MgIrCoAl [F-43m] by optB86b-vdW -> density of states within about 0.4 eV of the Fermi level 0.737 states/eV per atom
MoNbS2Se2 [Imm2], substitutional I impurity at the S site (I(S)) (next to 3 Nb), 12.5% I by rVV10 -> density of states within about 0.4 eV of the Fermi level 0.320 states/eV per atom
Ti5Ge3O [P63/mcm], substitutional Mn impurity at the Ti site (Mn(Ti)) (8-fold site), 1 in 20 by HSE06 hybrid DFT -> density of states within about 0.4 eV of the Fermi level 0.403 states/eV per atom
ordered MnGa0.25Al0.75 [Pmmm], neutral Al-on-Mn antisite defect (Al(Mn)) (next to 6 Al, 2 Ga and 4 Mn), 32-atom cell by EV93 -> density of states within about 0.4 eV of the Fermi level 0.546 states/eV per atom, spin polarisation near the Fermi level -32.55 %, net spin moment of the cell 37.22 μB, largest spin moment on one atom 2.676 μB
Hf3Rh2Co intermetallic [P4/mmm] by GGA-PBEsol (remark: doubtful: a missing or small moment may come from starting with too little spin, or none) -> density of states within about 0.4 eV of the Fermi level 0.931 states/eV per atom
titanium nickel telluride (TiNi2Te3) [P21/m] by rev-vdW-DF2 -> density of states within about 0.4 eV of the Fermi level 0.815 states/eV per atom
W3TaSe6Te2 [P-6m2] by rev-vdW-DF2 -> density of states within about 0.4 eV of the Fermi level 0.220 states/eV per atom
cobalt indium oxide (Co3In2O8) [C2/m] by r2SCAN+rVV10 -> density of states within about 0.4 eV of the Fermi level 0.440 states/eV per atom, spin polarisation near the Fermi level -51.18 %, largest spin moment on one atom 0.326 μB
calcium aluminum silicide (Ca3Al2Si2) [C2/m], substitutional Zn impurity at the Al site (Zn(Al)), 1 in 10 by HSE06 hybrid DFT -> density of states within about 0.4 eV of the Fermi level 0.226 states/eV per atom
InB4P5 [Cm], neutral P vacancy (V(P)) (next to 3 B), 30-atom cell by HISS -> density of states within about 0.4 eV of the Fermi level 0.094 states/eV per atom
cesium silver lead chloride (Cs2AgPbCl6) [I4/m], neutral Pb vacancy (V(Pb)), 40-atom cell by GGA-PBEsol (remark: doubtful: the average over energy may be far from the value at the Fermi level itself, and can even change the other way) -> density of states within about 0.4 eV of the Fermi level 0.195 states/eV per atom
HfCu8In3 [P3m1], neutral In vacancy (next to 12 Cu and 4 In), 36-atom cell by TM -> density of states within about 0.4 eV of the Fermi level 0.308 states/eV per atom
Y5Ir4In intermetallic [P4/mmm] by r2SCAN+SOC -> density of states within about 0.4 eV of the Fermi level 0.434 states/eV per atom
Ca3Pt2Ga4 intermetallic [C2/m], substitutional Au impurity at the Pt site (Au(Pt)), 1 in 6 by HSE06 hybrid DFT -> density of states within about 0.4 eV of the Fermi level 0.398 states/eV per atom
A15 AlMo3, substitutional Ru impurity at the Mo site (Ru(Mo)), 1 in 24 by r2SCAN+rVV10 -> density of states within about 0.4 eV of the Fermi level 0.461 states/eV per atom
strontium iridium oxide (Sr5Ir3O12) [P-62m], substitutional Mo impurity at the Ir site (Mo(Ir)), 1 in 6 by r2SCAN+D3(BJ) (remark: doubtful: the cells may be in different spin or electronic states, so their differences needn't come from the stated change) -> density of states within about 0.4 eV of the Fermi level 0.278 states/eV per atom